Calculated properties

Calculations on an isolated neutral W–Bi atom pair (lowest-energy state found, with respect to the isolated atoms) with scalar-relativistic PBE0 (remark: not checked against measurements) yield a two-body interaction energy at 0.45 Å separation of 8054.3 eV, a two-body interaction energy at 0.5 Å separation of 5587.1 eV, a two-body interaction energy at 0.6 Å separation of 2892.7 eV, a two-body interaction energy at 0.7 Å separation of 1615.6 eV, a two-body interaction energy at 0.8 Å separation of 943.9 eV and a two-body interaction energy at 0.9 Å separation of 572.5 eV.
With scalar-relativistic r2SCAN, we obtain for an isolated neutral H–Ta atom pair (lowest-energy state found, with respect to the isolated atoms) (remark: not checked against measurements; lacks spin-orbit coupling, which matters here) a two-body interaction energy at 1 Å separation of 8.262 eV, a two-body interaction energy at 1.1 Å separation of 4.063 eV, a two-body interaction energy at 1.2 Å separation of 1.301 eV, a two-body interaction energy at 1.3 Å separation of -0.504 eV and a two-body interaction energy at 1.4 Å separation of -1.654 eV.